Simulation summary

With r²SCAN+rVV10, we obtain for a nanosheet of PbMn₂Br₆ an ionization potential of 6.70 eV.